Simulation summary

Within PBE0-D3(BJ), the gas-phase reaction Ru(CO)4(OH2) → Ru(CO)4 + H2O (remark: this method missed its lab check) is found to have a bond-breaking enthalpy at 298 K of 27.3 kJ/mol.